Simulation summary

Compound; Symmetry; System; Functional; Remark; Ionization potential (IP) [eV]; measured
MgO6V2(110) slab; No. 12; film thickness 9.6 Å; LDA; -; 7.65; -
Be3ZnSi4C4S4; -; sheet; PBE+D3(BJ); doubtful; 4.33; -
STeW; No. 160; two-dimensional crystal, 2-layer slab; HSE06@PBE; doubtful; 5.90; -
AsKMg(11-20) slab; No. 186; film thickness 4.5 Å; PBE; -; 2.83; -
CdInAlO4; R3m; (11-20) surface, 5.0 Å film; PBE; -; 5.59; -
rocksalt BaS(001) slab; No. 225; film thickness 9.6 Å; PBE; -; 4.23; BaS (cubic, Fm-3m): ionisation energy 4.9 eV (298 K, photoelectric threshold)
BrSbSr(100) slab; No. 43; film thickness 4.9 Å; PBEsol; doubtful: the cells may differ in a second way, such as a distortion that only some of them made, so their differences needn't come from the stated change; 4.11; -
Cs2SiF6; Fm-3m; (110) surface, 12.5 Å film; r2SCAN; -; 8.17; -